formula	space group	case	functional	remark	result
thiophene adsorbed on bare θ-TaN(0001), ending in Ta	-	coverage 1.12 per nm², reacted: split into 2 × C2H2 (on Ta) and S (on Ta), 1 C-C and 2 S-C bonds opened	rev-vdW-DF2	the same calculation in r2SCAN+rVV10 missed its lab check; the surface is metastable, as it has a lower form; other products may be lower	E<sub>ads</sub> for reactive adsorption from the gas phase (negative if exothermic) -9.97 eV
gas-phase reaction ZrCl3(acac) → ZrCl2(acac) + Cl	-	acac: acetylacetonato	PBE0-D3(BJ)	not checked against measurements	BDE_298 395.9 kJ mol⁻¹; molar reaction entropy Δ_rS_m at 298 K and 1 bar 121 J/(mol K)
ZnInGaO<sub>4</sub>	R3m, No. 160	beryllium atom occupying a zinc lattice site, ordered model, q = 0, defect density 1e20 cm⁻³, orientational average	r²SCAN + T-matrix and Boltzmann transport	this method missed its lab check; the real, disordered material conducts heat much less well	phonon thermal conductivity k<sub>ph</sub> at room temperature for a Casimir length of 20 nm 5.18 W/m·K; phonon thermal conductivity k<sub>ph</sub> at room temperature for a Casimir length of 100 nm 9.09 W/m·K; phonon thermal conductivity k<sub>ph</sub> at room temperature for a Casimir length of 1000 nm 15.6 W/m·K
zinc-blende SiGe	F-43m, No. 216	silicon monovacancy, an ordered alloy, charge -2, spin 1, about C3v symmetry, nucleus: Si with 4 Ge at 2.40 to 2.41 Å, 6.22 Å from the atom with the most spin, mean of 6 alike	PBEsol on HSE06 geometries	the ground state is unsure; the isotropic part lacks core polarization	isotropic hyperfine constant a(²⁹Si) -5.01 MHz; silicon-29 dipolar hyperfine coupling constant (A∥ − A<sub>iso</sub>)/2 -0.96 MHz
gaseous TiCpF2	-	name: (cyclopentadienyl)difluorotitanium	ωB97X-D3(BJ)	-	smallest titanium–carbon internuclear separation (central atom to ligand) 2.328 Å; maximum Ti–C distance (central atom to ligand) 2.364 Å; distance from the titanium centre to a ligand fluorine atom 1.801 Å; minimum angle between the Ti–Cp and Ti–F axes 121 degrees; largest Cp(centroid)–Ti–F angle 122 degrees; θ(F–Ti–F) 117 degrees
Al(Me-amd)(CH3)2 adsorbed on Ru(10-15)	-	Me-amd: N,N'-dimethylacetamidinate	optB88-vdW//rev-vdW-DF2	the same calculation in rev-vdW-DF2 missed its lab check; some starts fell apart, so it may be short-lived	surface binding energy of the adsorbate, E<sub>b</sub> (negative if bound) -2.96 eV; energy of formation from Al(s), CH<sub>4</sub>(g), NH<sub>3</sub>(g) and H<sub>2</sub>(g) 1.33 eV
quartz (SiO<sub>2</sub>)	P3<sub>2</sub>21, No. 154	pair made of an arsenic atom occupying a silicon lattice site and a boron atom occupying a silicon lattice site, charge +1, spin 1/2, about C1 symmetry, nucleus: As with 4 O at 1.66 to 1.68 Å, part of the defect, 3.92 Å from the atom with the most spin	PBEsol on HSE06 geometries	HSE06, which gave the structure, may spread the hole too far; the isotropic part lacks core polarization; in a test radical the isotropic part was over 25% off the all-electron value	⁷⁵As isotropic hyperfine coupling constant a<sub>iso</sub> -9.33 MHz; ⁷⁵As anisotropic HFCC (A∥ − A<sub>iso</sub>)/2 -0.06 MHz
O-site vacancy in 2:1 Ga:Zn amorphous oxide (cation atomic ratio)	-	168-atom supercell, sample 3, E<sub>F</sub> at the CBM, referenced to ½O<sub>2</sub>	DFT-r2SCAN	a learned potential made the glass; not checked against measurements	min. E<sub>f</sub> over sites (charge state +2) 2.79 eV; min. E<sub>f</sub> over sites (charge state 0) 3.12 eV
InGaZnO4 (R3m) with Ti on 11.1% of the Zn sites (1.4×10²¹ cm⁻³)	-	crystal with Ga and Zn in separate layers, periodic array of neutral dopants, at the undoped r2SCAN lattice, no spin-orbit coupling	LAK on r²SCAN geometries	not checked against measurements	mean energy of the minority-spin Ti d level in the conduction band (above the valence band edge) 4.92 eV; bottom of the minority-spin Ti d level in the conduction band (above the valence band edge) 4.68 eV; top of the minority-spin Ti d level in the conduction band (above the valence band edge) 5.08 eV; fractional occupation of the conduction-band Ti d level in the minority spin channel 0.0 %; share on Ti of the minority-spin Ti d level in the conduction band 76 %
otherwise H-covered Si(001)-2×1	-	reaction SiHCl3(g) → SiHCl2* + Cl* (dissociative adsorption; SiHCl2 goes to the As atom and Cl to the Si atom) at the two atoms of one dimer (bare Si and bare As), 2.36 nm² cell	HSE06-D3(BJ)//r²SCAN+rVV10	not checked against measurements	adsorption energy prior to reaction, negative for binding -0.50 eV
the gas-phase dissociation CrO2 → CrO + O	-	-	PBE0-D3(BJ)//ωB97X-D3(BJ)	not checked against measurements; the double hybrid and the other functionals disagree	0 K bond dissociation energy 4.93 eV
Si(100)-(2×1), with one H on each dimer atom	-	reaction Si-H* + MoO2Cl2 → Si-MoO2Cl* + HCl at a full inhibitor layer of butylphosphonic acid (bound by BuPO3H2 + H* → PC4H10O3* + H2; 5.1 per nm²), 1.18 nm² cell, gas at 10 Pa	transition-state theory on r²SCAN+rVV10	not checked against measurements; from a constrained structure, not a true saddle; other bonds change too; with estimated vibrations	log10 of the first-order pre-exponential factor for reaction of the adsorbed species in s⁻¹ at 400 °C 13.1; log10 k<sub>fwd</sub> (k<sub>fwd</sub> in s⁻¹, adsorbed reactant) at 400 °C -20.0